compound & case & method & remark & result \\
\hline
S in-diffusion at Si-terminated C54 TiSi$_{2}$(111) & axes a < b < c, 1.5 S atoms/nm², from its most stable site on the surface to that up to 2.15 Å deep & rev-vdW-DF2 + harmonic transition-state theory & not checked against measurements; the clean surface is partly reconstructed; the saddle leads to a state with a displaced host atom & log10 k (k in s⁻¹) at 200 °C -24.0; log10 k (k in s⁻¹) at 300 °C -17.6; log10 k (k in s⁻¹) at 400 °C -13.1 \\
glassy ZrO$_{2}$ & reaction Zr-O + H2S → Zr-SH + H-O of one molecule with one Zr-O bond, at one 1.96 Å bond picked for a low product, with the attacked Zr bonded to 6 O, and the leaving O to 2 Zr at an angle of 146° to the bond & transition-state theory on r²SCAN+rVV10 & not checked against measurements; a learned potential made the glass; other bonds change too; the search is unsure in glasses with a metal; no tunnelling or back reaction & decadic logarithm of the rate coefficient in s⁻¹ for a molecule in the site neighbouring the bond at 400 °C 9.7; reaction rate per bond at 400 °C in equilibrium with a gas reservoir at 1 bar (log10 of the value in s⁻¹) -6.1; decadic logarithm of the rate coefficient in s⁻¹ for a molecule in the site neighbouring the bond at 900 °C 11.2; reaction rate per bond at 900 °C in equilibrium with a gas reservoir at 1 bar (log10 of the value in s⁻¹) -1.5 \\
S diffusion into the Nb(110) surface & 1.6 S atoms/nm², from its most stable site up to 2.15 Å deep to that 2.15 to 4.3 Å deep & BEEF-vdW + harmonic transition-state theory on rescaled rev-vdW-DF2 geometries and vibrations & not checked against measurements; a host atom moved far off its site & log10 k (k in s⁻¹) at 200 °C -6.9; log10 k (k in s⁻¹) at 300 °C -3.5; log10 k (k in s⁻¹) at 400 °C -1.1 \\
glassy As$_{2}$Se$_{3}$ & reaction As-Se + H2 → As-H + H-Se of one molecule with one As-Se bond, at one 2.52 Å bond picked for a low product, with the attacked As bonded to 3 Se, and the leaving Se to 2 As at an angle of 87° to the bond & transition-state theory on r²SCAN+rVV10 & not checked against measurements; a learned potential made the glass; may be several orders of magnitude too high; no tunnelling or back reaction & decadic logarithm of the rate coefficient in s⁻¹ for a molecule in the site neighbouring the bond at 25 °C -8.8; reaction rate per bond at 25 °C in equilibrium with a gas reservoir at 1 bar (log10 of the value in s⁻¹) -15.0 \\
inward migration of sulfur at the stepped (211) surface of iridium & 1.4 S atoms/nm², from its most stable site on the surface to that up to 2.15 Å deep & r²SCAN+rVV10 + harmonic transition-state theory on rescaled rev-vdW-DF2 geometries and vibrations & not checked against measurements; the saddle leads to a state with a displaced host atom & log10 k (k in s⁻¹) at 200 °C -32.9; log10 k (k in s⁻¹) at 300 °C -24.9; log10 k (k in s⁻¹) at 400 °C -19.3 \\
H out-diffusion at the Co/Si-terminated CoSi$_{2}$(110) surface & the most weakly bound atom of an adsorbed layer of 9.9 H atoms/nm² (8 per cell), with the others left on the surface, from its most stable site 2.15 to 4.3 Å deep to that up to 2.15 Å deep, no tunneling & r²SCAN+rVV10 + harmonic transition-state theory on rescaled rev-vdW-DF2 geometries and vibrations & not checked against measurements & log10 k (k in s⁻¹) at 200 °C 11.3; log10 k (k in s⁻¹) at 300 °C 11.6; log10 k (k in s⁻¹) at 400 °C 11.8 \\
Si$_{42}$C$_{10}$O$_{64}$ model of amorphous silicon oxycarbide containing 9 at.% carbon and no hydrogen & reaction Si-C + HCl → Si-Cl + H-C of one molecule with one Si-C bond, at one 1.89 Å bond picked as typical, with the attacked Si bonded to 2 O and 2 C, and the leaving C to 4 Si at angles of 84°, 103° and 112° to the bond & transition-state theory on r²SCAN+rVV10 & not checked against measurements; the glass is a bond-switching model; other bonds change too; may be several orders of magnitude too high; rough, as the saddle's unstable mode wasn't resolved; no tunnelling or back reaction & decadic logarithm of the rate coefficient in s⁻¹ for a molecule in the site neighbouring the bond at 25 °C -33.0; reaction rate per bond at 25 °C in equilibrium with a gas reservoir at 1 bar (log10 of the value in s⁻¹) -67.5 \\
F diffusing inward at the Si-terminated hexagonal MoSi$_{2}$(10-11) surface & the most weakly bound atom of an adsorbed layer of 5.6 F atoms/nm² (4 per cell), with the others left on the surface, from its most stable site on the surface to that up to 2.15 Å deep & RPBE + harmonic transition-state theory on rescaled rev-vdW-DF2 geometries and vibrations & not checked against measurements; rough, as the saddle is mainly a motion of other atoms; the saddle leads to a state with another adatom moved & log10 k (k in s⁻¹) at 200 °C -42.9; log10 k (k in s⁻¹) at 300 °C -33.2; log10 k (k in s⁻¹) at 400 °C -26.4 \\
inward nitrogen diffusion at Al$_{3}$Ti(110) (Al-terminated) & the most weakly bound atom of an adsorbed layer of 5.7 N atoms/nm² (4 per cell), with the others left on the surface, from its most stable site up to 2.15 Å deep to that 2.15 to 5 Å deep & BEEF-vdW + harmonic transition-state theory on rescaled rev-vdW-DF2 geometries and vibrations & not checked against measurements; a lower route may have been missed & log10 k (k in s⁻¹) at 200 °C 0.9; log10 k (k in s⁻¹) at 300 °C 3.0; log10 k (k in s⁻¹) at 400 °C 4.5 \\
diffusion of subsurface F toward the Sc-terminated ScSi(010) surface & axes c < a < b, 1.7 F atoms/nm², from its most stable site 2.15 to 4.3 Å deep to that up to 2.15 Å deep & RPBE + harmonic transition-state theory on rescaled rev-vdW-DF2 geometries and vibrations & not checked against measurements & log10 k (k in s⁻¹) at 200 °C -4.8; log10 k (k in s⁻¹) at 300 °C -1.6; log10 k (k in s⁻¹) at 400 °C 0.5 \\
inward migration of nitrogen at the stepped (211) surface of rhodium & 1.4 N atoms/nm², from its most stable site on the surface to that up to 2.15 Å deep & BEEF-vdW + harmonic transition-state theory on rescaled rev-vdW-DF2 geometries and vibrations & the same calculation in rev-vdW-DF2 missed its lab check & log10 k (k in s⁻¹) at 200 °C -2.5; log10 k (k in s⁻¹) at 300 °C 0.2; log10 k (k in s⁻¹) at 400 °C 2.1 \\
amorphous SiCN:H with a hydrogen content of 21 at.% (simulation cell Si$_{46}$N$_{32}$C$_{26}$H$_{28}$) & reaction Si-N + HCl → Si-Cl + H-N of one molecule with one Si-N bond, at one 1.79 Å bond picked for a low product, with the attacked Si bonded to 1 H and 3 N, and the leaving N to 3 Si at angles of 89° and 120° to the bond & transition-state theory on r²SCAN+rVV10 & not checked against measurements; the glass is a bond-switching model; this glass's gap and easiest reactions may be those of defects; the highest of 2 saddles; no tunnelling or back reaction & decadic logarithm of the rate coefficient in s⁻¹ for a molecule in the site neighbouring the bond at 400 °C 3.3; reaction rate per bond at 400 °C in equilibrium with a gas reservoir at 1 bar (log10 of the value in s⁻¹) 0.3; decadic logarithm of the rate coefficient in s⁻¹ for a molecule in the site neighbouring the bond at 900 °C 7.2; reaction rate per bond at 900 °C in equilibrium with a gas reservoir at 1 bar (log10 of the value in s⁻¹) 2.6 \\
glassy La$_{2}$Hf$_{2}$O$_{7}$ & reaction Hf-O + NH3 → Hf-NH2 + H-O of one molecule with one Hf-O bond, at one 2.02 Å bond picked as typical, with the attacked Hf bonded to 6 O, and the leaving O to 2 Hf and 1 La at angles of 104° and 138° to the bond & transition-state theory on r²SCAN+rVV10 & not checked against measurements; a learned potential made the glass; other bonds change too; the search is unsure in glasses with a metal; includes the molecule's move from another atom, where it may react more easily; the attacked bond doesn't fully break; no tunnelling or back reaction & decadic logarithm of the rate coefficient in s⁻¹ for a molecule in the site neighbouring the bond at 400 °C 5.7; decadic logarithm of the rate coefficient in s⁻¹ for a molecule in the site neighbouring the bond at 900 °C 9.0 \\
B out-diffusion at the Al-terminated (110) face of γ-TiAl & indices of the four-atom cell, 1.5 B atoms/nm², from its most stable site 2.15 to 5 Å deep to that up to 2.15 Å deep & RPBE + harmonic transition-state theory on rescaled rev-vdW-DF2 geometries and vibrations & not checked against measurements; a whole plane shifted sideways, so it may depend on the slab's size & log10 k (k in s⁻¹) at 200 °C -7.6; log10 k (k in s⁻¹) at 300 °C -4.0; log10 k (k in s⁻¹) at 400 °C -1.4 \\
inward sulfur diffusion at NiSi$_{2}$(111) (Si-terminated) & 2.0 S atoms/nm², from its most stable site on the surface to that up to 2.58 Å deep & rev-vdW-DF2 + harmonic transition-state theory & not checked against measurements; the saddle leads to a state with a displaced host atom & log10 k (k in s⁻¹) at 200 °C -28.7; log10 k (k in s⁻¹) at 300 °C -21.5; log10 k (k in s⁻¹) at 400 °C -16.5 \\
amorphous SiO_x (x = 1.75) in a supercell of composition Si$_{40}$O$_{70}$ & reaction Si-O + H2 → Si-H + H-O of one molecule with one Si-O bond, at one 1.65 Å bond picked for a low transition state, with the attacked Si bonded to 3 O and 1 Si, and the leaving O to 2 Si at an angle of 135° to the bond & transition-state theory on r²SCAN+rVV10 & not checked against measurements; the glass is a bond-switching model; may be several orders of magnitude too high; no tunnelling or back reaction & decadic logarithm of the rate coefficient in s⁻¹ for a molecule in the site neighbouring the bond at 25 °C -23.5; reaction rate per bond at 25 °C in equilibrium with a gas reservoir at 1 bar (log10 of the value in s⁻¹) -26.0 \\